Simulation summary

CaNi₄P₂ in R3̄m; r2SCAN; shortest Ni–P distance 2.22 Å; shortest Ca–P distance 3.03 Å
Nb₄MoMn₅ in P4/mmm; r2SCAN; imaginary part of the interband dielectric function at 0.5 eV 57; imaginary part of the interband dielectric function at 0.75 eV 37; imaginary part of the interband dielectric function at 1 eV 33; imaginary part of the interband dielectric function at 1.25 eV 35; imaginary part of the interband dielectric function at 1.5 eV 38; imaginary part of the interband dielectric function at 2 eV 33
Pd2CuAg in R-3m; r2SCAN; plasma frequency ω_p 6.35 eV; root-mean-square Fermi velocity 6.85 ×10⁵ m/s; resistivity–mean free path product (ρλ) 9.30 ×10⁻¹⁶ Ω m²; minimum plasma energy ħω_p 5.68 eV; largest principal plasma frequency 6.65 eV; electrical resistivity times electron mean free path (ρ·λ) for transport along the best axis 7.90 ×10⁻¹⁶ Ω m²
MgPt₃In₂ in P2/m; r2SCAN; reflectivity at 450 nm 50 %; reflectivity at 550 nm 57 %; reflectivity at 633 nm 62 %; reflectivity at 650 nm 63 %